Calculated properties

According to SOGGA, the (110) surface of Y5Ag (space group P4/mmm) (10.0 Å film) has a computed electronic band gap of 0.00 eV.

According to r²SCAN-L, TiAu2Zn2 (space group Cmcm) has a computed electronic band gap of 0.00 eV.

According to DFT (PBEsol), the (101) SrSc2In3 surface (space group #123) (13.8 Å film) has a computed electronic band gap of 0.00 eV.

According to PBEsol+DMFT, the (010) TiSi3C4 surface (space group #8) (4.7 Å film) has a computed electronic band gap of 0.28 eV.

At the GW (G₀W₀@r²SCAN) level, TaSe2H (space group Cm) shows a computed electronic band gap of 2.56 eV.

According to HISS, the (101) PdNiSn4 surface (space group #123) (11.0 Å film) has a computed electronic band gap of 0.00 eV.

At the hybrid DFT (HSE06) level, Sc4Ge2N (space group #139) shows a computed electronic band gap of 0.00 eV.

Experimentally, bulk NbIr (phase not stated) has a band gap of 0 eV (a metal, no gap). According to hybrid DFT (HSE06), the (001) surface of NbIr (space group Pmma) (9.6 Å film) has a computed electronic band gap of 0.00 eV.

At the hybrid DFT (HSE06) level, the (001) Pb4CdS5 surface (space group #71) (10.3 Å film) shows a computed electronic band gap of 0.40 eV.

According to hybrid DFT (HSE06), the (110) YTi2Co3 surface (space group #123) (10.5 Å film) has a computed electronic band gap of 0.00 eV.

According to AM05, the (110) TiCoNiCu surface (space group #99) (8.4 Å film) has a computed electronic band gap of 0.00 eV.

According to DFT (PBEsol), the (010) Zr2TiGeO8 surface (space group #65) (10.0 Å film) has a computed electronic band gap of 0.89 eV.

At the hybrid DFT (HSE06) level, the (11-20) La3N2S surface (space group #164) (9.5 Å film) shows a computed electronic band gap of 0.00 eV.

At the vdW-DF-cx level, Ti4NiCu (space group #123) shows a computed electronic band gap of 0.00 eV.

According to HSEsol+SOC, the (100) La2Ni2Ga surface (space group #65) (9.8 Å film) has a computed electronic band gap of 0.00 eV.

At the DFT (PBEsol) level, the (11-20) surface of ScNbC2 (space group P63/mmc) (4.8 Å film) shows a computed electronic band gap of 0.00 eV.